Simulation summary

With r²SCAN+rVV10, we obtain for O₃₀Pb₈Rb₂₃Sc₁₅ (space group P1̄) a total magnetic moment per atom of 0.0 μB/atom.
Calculations on Co₃Ir₂Mn₃Zr₂ (space group R3̄m) with r2SCAN meta-GGA yield a computed band gap of 0.0 eV.
Calculations on MnPd₃Si₄Y₂ (space group P4̄m2) with r2SCAN meta-GGA yield a volume of 17 Å³ per atom.
With r2SCAN meta-GGA, we obtain for Co₃Fe₂Y (space group R3m) a largest site-resolved magnetic moment of 3.21 μB, a J_s of 1.39 T, a Fermi-level spin polarization magnitude of 72 % and a magnetic energy difference ΔE = E_other − E_FM (lowest-energy other order) of 202 meV per magnetic atom.
Calculations on Au₃RbSn₂ (space group P1̄) with r2SCAN meta-GGA yield a volume of 29 Å³ per atom.
With HSE06 hybrid DFT, we obtain for elpasolite-type F₆FeK₂Li (space group Fm3̄m) a spin-alignment-induced bandgap narrowing in HSE06 of 0.15 eV and a HSE06 energy gap of the FM spin configuration of 5.12 eV.
With r²SCAN+U, we obtain for Fe₃O₁₀P₂Zn (space group C2) a ρ_calc of 4.23 g/cm3 and a decomposition energy (negative if stable) of 18 meV/atom.
Calculations on P₂S₃U₅ (space group R3̄m) with r2SCAN meta-GGA (remark: the magnetic order is undecided) yield a total magnetic moment per atom of 1.3 μB/atom.